First-principles data

Formula	Symmetry	System	Method	Remark	Substitution energy [eV]
In6Ga	C2/m	Si substituting for In (next to 2 Ga and 10 In), 1 in 24	r2SCAN	doubtful: it includes the strain energy of another functional's geometry	1.09
IrO2	P42/mnm	Lu substituting for Ir, 1 in 8	r2SCAN	-	-5.96
V3Ag2	I4/mmm	Fe substituting for V (8-fold site), 1 in 15	PBEsol	-	0.25
Al3Pd2Ba	P6/mmm, #191	Ag_Pd center, substituted fraction x = 1/12	PET-OMat-S (machine-learned potential)	-	1.11
ScRhAu2	P4/mmm	Lu substituting for Sc, 1 in 8	r²SCAN-L	doubtful: it includes the strain energy of another functional's geometry	-0.10
AlAu	Cmcm, #63	Cd_Al center, substituted fraction x = 1/12	r2SCAN	-	0.49
Ti4AuAsN2	P-6m2	Sn substituting for As, 1 in 4	rMS-RPBEl	doubtful: it includes the strain energy of another functional's geometry	1.57
Ni5Co4Fe3	P2/m, #10	Pt_Ni center (site 1 of 3), substituted fraction x = 1/10	LDA	doubtful: it includes the strain energy of another functional's geometry	-0.03
Al2Ga4AsSb5	P1, #1	Sn_Ga center (next to 4 Sb), substituted fraction x = 1/12	LDA	doubtful	0.96
Al3Ga5As2Sb6	Pm, #6	C_As center (next to 2 Al and 2 Ga), substituted fraction x = 1/4	r²SCAN+D3(BJ)	doubtful: it includes the strain energy of another functional's geometry	2.66
wurtz-stannite CdAg2GeS4	-	Se_S center (site 2 of 3), substituted fraction x = 1/16	HSE06	-	0.17
W2NaRb3O8	P-3m1, #164	Mo_W center, substituted fraction x = 1/6	HSE06	-	0.59
Al2GaInN4	I-42m, #121	Mg_Al center, substituted fraction x = 1/8	AM05	doubtful: it includes the strain energy of another functional's geometry	2.97
Bi2PtSe	R-3m, #166	Te_Se center, substituted fraction x = 1/7	vdW-DF3-opt2	-	0.33
In2NiGeO6	R3, #146	Al_Ge center, substituted fraction x = 1/4	HSE06	doubtful: it includes the strain energy of another functional's geometry	-1.09
MgTiAuAg	F-43m	Ni substituting for Ag, 1 in 8	SevenNet-0 (machine-learned potential)	-	-0.64
potassium hexafluoropalladate(IV) (K2PdF6)	P-3m1, #164	Ag_Pd center, substituted fraction x = 1/6	r2SCAN	-	3.12
InTi3N	Cmmm, #65	As_N center, substituted fraction x = 1/6	r²SCAN+SOC	doubtful: it includes the strain energy of another functional's geometry	3.96
LSO (Lu2SiO5)	P21/c, #14	Ga_Si center, substituted fraction x = 1/4	WC	doubtful: it includes the strain energy of another functional's geometry	5.24
4Hb-tantalum diselenide	-	Lu_Ta center (site 2 of 2), substituted fraction x = 1/12	rVV10	-	-0.86
Rh2AgSe4	I41/amd	Te substituting for Se, 1 in 16	r2SCAN	-	0.19
Ga3Ir4Mn	I4/mmm, #139	Co_Mn center, substituted fraction x = 1/4	r2SCAN	-	1.19
Ni3IrGe2	Pmc21, #26	Si_Ge center (next to 4 Ir and 5 Ni), substituted fraction x = 1/8	PET-OMat-S (machine-learned potential)	-	-0.96
ScYSe2	R-3m, #166	S_Se center, substituted fraction x = 1/14	AM05	doubtful: it includes the strain energy of another functional's geometry	-0.59